First-principles data

Task: estimate the DFT (LDA) result for C12H8AgN5O3 in C2 (external pressure of 1.5 GPa).
Answer: hole eff. mass (directional harmonic avg.) 3.289 m_0

Q: What does rVV10 give for C7H5P in Pc (remark: doubtful)?
A: The hole eff. mass (directional harmonic avg.) is 2.493 m_0.

Experiment gives unstrained SiC (3C, F-43m) a hole mass of 0.45 m_e.
Q: What does GFN1-xTB (tight binding) give for β-silicon carbide ((111)-plane biaxial strain: +2%)?
A: The hole eff. mass (directional harmonic avg.) is 0.762 m_0, the energy difference ΔE with respect to the unstrained lattice is 13.37 meV/atom and the mean biaxial stress (tension positive) is 9.195 GPa.

Task: estimate the r²SCAN+rVV10 result for tetragonal strontium molybdate (remark: doubtful).
Answer: hole eff. mass (directional harmonic avg.) 2.460 m_0

Task: estimate the mTASK result for MgScAlTe4 in I-4.
Answer: hole eff. mass (directional harmonic avg.) 1.152 m_0

Task: estimate the optB86b-vdW result for GeCO4 in I-4 (remark: doubtful).
Answer: hole eff. mass (directional harmonic avg.) 3.755 m_0

Q: What does GLLB-SC give for ordered Zn0.5Mg0.5Se in Pmc21?
A: The hole eff. mass (directional harmonic avg.) is 0.483 m_0.

Task: estimate the vdW-DF result for C26H12S8 in P-1 (external pressure of 1 GPa) (remark: doubtful).
Answer: hole eff. mass (directional harmonic avg.) 1.004 m_0